Calculated properties

Compound & Space group & Case & Functional & Remark & Result \\
\hline
orthorhombic O$_2$Ta & Fmm2 & - & DFT (LDA) & - & density of states within about 0.2 eV of the Fermi level 0.575 states/eV per atom; mean Fermi velocity 2.390 10⁵ m/s \\
BaCaPCl & R3m & - & RPA@r2SCAN & - & formation energy -1.86 eV per atom \\
tetragonal CoPtTi$_4$ & P4/mmm & - & DFT (r2SCAN) & - & magnetic moment 0.10 μB per atom \\
orthorhombic Ag$_6$InNi$_2$ & Immm & - & DFT (PBEsol) & - & elastic Debye temperature 258.5 K \\
orthorhombic B$_4$PtV$_3$ & Pmmm & - & DFT (r2SCAN) & - & lattice constant a 2.976 Å; lattice constant b 3.109 Å; lattice constant c 8.138 Å; density 8.626 g/cm³; mean distance to the nearest neighbour 1.992 Å; shortest distance from Pt to its first shell of neighbours 2.281 Å \\
Hf5Mn4Ru & P4/mmm & - & DFT (LDA) & doubtful & volume 15.0 Å³ per atom \\
tetragonal FeHfPd$_6$ & P4/mmm & (001)-plane biaxial strain: -2.4% & DFT (PBEsol) & - & lattice constant a 3.802 Å; lattice constant c 7.992 Å; density 12.54 g/cm³; mean distance to the nearest neighbour 2.689 Å; shortest distance from Hf to its first shell of neighbours 2.689 Å; longest distance from Hf to its first shell of neighbours 2.792 Å \\
trigonal C$_5$Si$_2$Ti$_2$V & P3m1 & +3% biaxial strain parallel to (11$\bar{2}$0), zero out-of-plane strain & AM05 & - & density of states within about 0.2 eV of the Fermi level 0.531 states/eV per atom; spin polarisation near the Fermi level 26.26 %; largest spin moment on one atom 0.365 μB \\